1. amorphous indium gallium zinc oxide with an atomic ratio of In:Ga:Zn = 5:1:6, In atom (bonded to 5 O; 2.57 Å from the defect) at an O vacancy holding two H (charge +2; as one H on metal and a hydroxyl; the missing O was bonded to 3 In; nearest metals In at 2.0 Å, In at 2.3 Å, In at 2.6 Å, In at 2.9 Å and In at 3.3 Å): r2SCAN (remark: such values missed their lab check, which had only other elements; a learned potential made the glass) quadrupole coupling C_Q of ¹¹⁵In -199 MHz, field-gradient asymmetry η 0.59
2. gas-phase reaction GaF3 + H2O → GaF2(OH) + HF: ωB97M-V//PBE0-D3(BJ) (remark: not checked against measurements) reaction enthalpy at 298 K 14.6 kJ/mol, Gibbs energy of reaction at 298 K and 1 bar 13 kJ/mol, Gibbs energy of reaction at 500 K and 1 bar 11 kJ/mol, Gibbs energy of reaction at 700 K and 1 bar 9 kJ/mol
3. dissociative ionization of gaseous GeF<sub>3</sub>Br into GeF<sub>2</sub>Br + F⁺ + 2 e⁻ by electron impact: B2GP-PLYP-D3(BJ)//ωB97X-D3(BJ) (remark: not checked against measurements) thermochemical threshold energy at 0 K 22.54 eV
4. amorphous Ta<sub>2</sub>O<sub>5</sub> with 4.7 OH/nm², reaction [C4H9O3P]H* + Ru(EtCp)2 → [C4H9O3P]Ru(EtCp)* + EtCpH (Ru(EtCp)2 = bis(ethylcyclopentadienyl)ruthenium) at a full inhibitor layer of butylphosphonic acid (bound by BuPO3H2 + OH* → PC4H10O3* + H2O; 4.7 per nm²), 1.27 nm² periodic slab, gas held at 10 Pa: transition-state theory on optB88-vdW//r²SCAN+rVV10 (remark: not checked against measurements; from a constrained structure, not a true saddle; one patch of a glass that a learned potential made; the final products' energy is unknown; the slab has a lower form; with estimated vibrations) log10 of the net rate per site in s⁻¹, ignoring competing reactions (150 °C) -62.4, log10 of the net rate per site in s⁻¹, ignoring competing reactions (250 °C) -50.9, log10 of the net rate per site in s⁻¹, ignoring competing reactions (350 °C) -43.1
5. substitutionally doped 2H-WSe<sub>2</sub> (P63/mmc, Nb on W, site fraction 12.5%, N_Nb = 2.0×10²¹ cm⁻³), neutral impurities arranged periodically in the bulk layered host, at the pure host's r2SCAN+rVV10 lattice constants: r²SCAN on r²SCAN+rVV10 geometries (remark: the same calculation in HSE06 missed its lab check) change from spin-orbit coupling in the optical effective mass (undoped host with as many holes in rigid bands) 9 %
6. cleavage of hydrogen from surface-bound HCO, with CO and H both staying adsorbed, on C54-TiSi<sub>2</sub>(111) terminated by silicon: optB88-vdW//rev-vdW-DF2 (remark: not checked against measurements) reaction energy (each species adsorbed separately) -0.13 eV
7. beryllium selenide (space group F-43m, #216), shear displacement of 1/2[1-10] across the (111) slip plane, on the shuffle plane: HSE06 on r²SCAN geometries (remark: not checked against measurements) unstable stacking fault energy (relaxed only along the normal) 1470 mJ/m²
8. C impurity at the Σ5 (310)[001] symmetric tilt grain boundary in face-centered cubic Rh, optimal segregation site, A = 0.91 nm² per solute atom: r2SCAN shortest C-Rh distance from the solute 1.96 Å, Bader charge of the C solute -0.52 e, Voronoi volume of the C solute 9.8 Å³
9. NH<sub>2</sub>/NH-terminated amorphous Si<sub>3</sub>N<sub>4</sub> (4.3 NH<sub>2</sub>/nm², 4.3 NH/nm²), reaction [C2F3O2]* + HfCp(NMe2)3 → NMe2* + [C2F3O2]Hf(C5H5)(NMe2)2 (HfCp(NMe2)3 = (cyclopentadienyl)tris(dimethylamido)hafnium) at a full inhibitor layer of CF3COOH (bound by CF3COOH + NH2* → C2O2F3* + NH3; 3.4 per nm²), 1.16 nm² periodic slab, gas held at 10 Pa: transition-state theory on r²SCAN+rVV10 (remark: not checked against measurements; a higher saddle may lie on the way; its edge-sharing tetrahedra may be unusually reactive; one patch of a glass that a learned potential made; the slab has a lower form; with estimated vibrations) log10 of the prefactor of the reaction from the adsorbed state in s⁻¹ (250 °C) 11.0, log10 of the rate constant of the reaction from the adsorbed state in s⁻¹ (250 °C) -17.1
10. amorphous-phase Ga<sub>2</sub>O<sub>3</sub>, O atom (bonded to 3 Ga; 3.27 Å from the defect) at interstitial H (charge +1; as a hydroxyl; nearest metals Ga at 2.4 Å, Ga at 2.4 Å, Ga at 2.7 Å, Ga at 2.7 Å and Ga at 2.7 Å): r2SCAN (remark: such values missed their lab check; a learned potential made the glass) quadrupole coupling C_Q of ¹⁷O 6.06 MHz, field-gradient asymmetry η 0.74
11. Mo(NH)Br<sub>4</sub>* dissociation to Mo(NH)Br<sub>3</sub>* and Br* on the Mo/N termination of β-Mo<sub>2</sub>N(001): harmonic transition-state theory on rev-vdW-DF2 (remark: this method missed its lab check on barriers; the program warned about an electronic state) log10 of the backward rate constant in s⁻¹ (300 °C, per site at unit coverages) 1.5
12. gas-phase dissociation Nb(O)Me3⁺ → Nb(O)Me2⁺ + CH3: ωB97M-V//ωB97X-D3(BJ) (remark: not checked against measurements) dissociation energy at 0 K 1.14 eV